| crystal | space group | case | functional | result |
|---|---|---|---|---|
| KAlS2 | C2/c | - | r2SCAN | mean distance from Al to its 4 nearest neighbours 2.257 Å |
| CaNi$_4$O$_8$ | R$\bar{3}$m | uniaxial strain ∥ [0001]: -0.5% | HSE06 | calculated band gap 1.6 eV |